First-principles data

clean m-ZrO$_{2}$($\bar{1}$11) surface with an adsorbed Ir_5 cluster, lowest-energy structure lying parallel to the surface; r2SCAN+rVV10 (remark: the flat form isn't level); shortest Ir-Ir distance in the cluster: 2.36 angstrom; minimum distance to surface O atoms: 1.94 angstrom; cluster charge by Bader (QTAIM) partitioning: -0.13 e; Hirshfeld net spin population N↑ − N↓ of the cluster: 4.8 μ_B; adhesion energy relative to the free cluster frozen in its supported geometry (positive = bound): 7.53 eV